Compound; Space group; Case; Method; Result
La2Sc; -; (110)-oriented film, around 10 angstroms thick, outermost lanthanum swapped out for yttrium; DFT-PBEsol; average DOS within approximately ±0.2 eV of the Fermi level 2.083 states/eV per atom
tetragonal CrMn2Si; P4/mmm, no. 123; neutral antisite Cr on the Mn sublattice (CrMn), supercell of 32 atoms; DFT-PBEsol; average DOS within approximately ±0.4 eV of the Fermi level 0.788 states/eV per atom